DFT results

BaMg4Ag2Au (R-3m) by r²SCAN => field gradient Vzz (Ag) -1.64 ×10²¹ V/m²
monoclinic RhPtBi2 (Pm) by r²SCAN => field gradient Vzz (Pt) 11.4 ×10²¹ V/m², field gradient's asymmetry (Pt) 0.42
rhombohedral Sc4PdPt2 (R-3m) by r²SCAN => field gradient Vzz (Pt) 3.17 ×10²¹ V/m², field gradient's asymmetry (Pt) 0.00
monoclinic La2Ir2Ge (C2/c) by r²SCAN => field gradient Vzz (Ir) 38.6 ×10²¹ V/m², field gradient's asymmetry (Ir) 0.73